Computed values

PBEsol, harmonic run on B1 magnesium telluride, element: Te finished: PBEsol frequency of the lowest zone-center optical mode (imaginary given as negative) = 156 1/cm, highest Γ-point phonon frequency without LO-TO splitting (PBEsol) = 156 1/cm, lowest cell-doubling zone-boundary phonon frequency from PBEsol (imaginary frequencies given as negative) = 39 1/cm, PBEsol frequency of the most unstable phonon mode (negative, or 0 if no mode is unstable) = 0 1/cm, highest phonon frequency calculated with PBEsol = 281 1/cm, PBEsol mean phonon frequency ⟨ω⟩ = 130 1/cm [experiment: MgTe (phase not stated): zone-centre TO phonon = 235 cm⁻¹ (300 K, Raman spectroscopy)]